Computed values

| formula | space group | case | method | remark | result |
|---|---|---|---|---|---|
| CuAuSn | I4/mmm | - | PBEsol | not checked against measurements | specific Sharvin conductance, (001) plane 0.529 ×10¹⁵ S/m²; specific Sharvin conductance, (100) plane 0.771 ×10¹⁵ S/m²; specific Sharvin conductance, (110) plane 0.740 ×10¹⁵ S/m²; specific Sharvin conductance, (101) plane 0.770 ×10¹⁵ S/m²; specific Sharvin conductance, (111) plane 0.741 ×10¹⁵ S/m²; ⟨G/A⟩ in the ballistic limit, averaged over all plane normals 0.698 ×10¹⁵ S/m² |
| SrPdIn$_2$ | Cmcm | r2SCAN structure, axes a < c < b | r2SCAN | - | specific Sharvin conductance, (111) plane 0.402 ×10¹⁵ S/m² |
| BaPdSb$_2$ | Cmcm | r2SCAN structure, axes a < c < b | r2SCAN + SOC | without dispersion, so weakly bound layers or chains may lie too far apart | specific Sharvin conductance, (001) plane 0.309 ×10¹⁵ S/m²; specific Sharvin conductance, (100) plane 0.257 ×10¹⁵ S/m²; specific Sharvin conductance, (010) plane 0.132 ×10¹⁵ S/m²; specific Sharvin conductance, (110) plane 0.251 ×10¹⁵ S/m²; specific Sharvin conductance, (101) plane 0.298 ×10¹⁵ S/m²; specific Sharvin conductance, (011) plane 0.303 ×10¹⁵ S/m² |
| NaPd$_3$Si$_2$ | Imm2 | r2SCAN structure, axes c < a < b | PBEsol | - | specific Sharvin conductance, (111) plane 0.276 ×10¹⁵ S/m² |